Calculated properties

We ran r²SCAN shifted to the HSE06 gap + SOC on KLiTeCl₆ [#149] and found that its refractive index at 589 nm (across c) is 2.08 and its refractive index at 589 nm (along c) is 2.05. We ran r²SCAN+U shifted to the HSE06 gap on MnZrV2O6 [P1] and found that its refractive index at 589 nm (at 54° from c) is 2.26, its refractive index at 589 nm (at 8° from a) is 2.36 and its refractive index at 589 nm (at 45° from b) is 2.51. We ran r²SCAN shifted to the HSE06 gap + SOC on β-Na₂UO₄ [#61] and found that its refractive index at 589 nm (along a) is 1.94, its refractive index at 589 nm (along b) is 1.93 and its refractive index at 589 nm (along c) is 1.91. When Ho5Tc2O12 [C2/m] is calculated with r²SCAN shifted to the HSE06 gap, the refractive index at 589 nm (nearly perpendicular to the ac plane) is 1.86, the refractive index at 589 nm (at 27° from c) is 2.08 and the refractive index at 589 nm (at 45° from a) is 2.23.